DFT results

| Crystal | Symmetry | Case | Theory | Calculated electronic band gap [eV] | experiment |
|---|---|---|---|---|---|
| rock-salt GaN | - | +4.5% biaxial strain in the (110) plane | HSE06 | 1.1 | unstrained GaN (2H, P63mc): band gap 3.39 eV (300 K) |
| rhombohedral WS$_{2}$ | - | +4.5% shear strain between [11-20] and [0001] | LDA | 1.1 | unstrained WS2 (3R, R3m): optical gap 2.07 eV |
| ZrHgS$_{2}$ | R$\bar{3}$m, No. 166 | - | revM06 | 1.8 | - |
| Nb$_{5}$Mo$_{3}$ | Cmmm, No. 65 | - | PBEsol | 0.0 | - |
| Ag4Cu4Bi3Sb | P-43m | - | HISS | 0.0 | - |
| ordered Sn$_{0.375}$Ge$_{0.25}$Si$_{0.375}$ | P3m1, No. 156 | at 1.5 GPa | r²SCAN | 0.0 | - |
| β-GaS | P63/mmc | - | HSE06+D3 | 2.5 | band gap 2.5 eV |
| MgZn$_{4}$S$_{3}$Te$_{2}$ | R3m, No. 160 | - | mTASK | 2.0 | - |
| Ca$_{3}$PbS$_{4}$ | P4/mmm, No. 123 | - | HSE06 | 1.7 | - |
| HfTi$_{3}$Si$_{2}$C$_{6}$ | P3m1, No. 156 | - | B1WC | 1.5 | - |
| wurtzite AlSb | - | - | LDA | 1.0 | AlSb (sphalerite, F-43m): band gap 1.58 eV (300 K, indirect) |
| PbTl$_{2}$Se$_{2}$O$_{8}$ | R$\bar{3}$m, No. 166 | - | WC | 2.4 | - |
| RbCuO | I4/mmm, No. 139 | - | AK13 | 2.3 | - |
| ZnGa2SeSTe2 | P1 | - | HSE06 | 2.2 | - |
| fergusonite YNbO4 | C2/c | - | DD-RSH-CAM | 6.5 | optical gap 4.4 eV (luminescence excitation spectrum) |
| Ca2LaTaO6 | C2/m | +2.25% shear strain between [100] and [010] | HSE06 | 4.7 | - |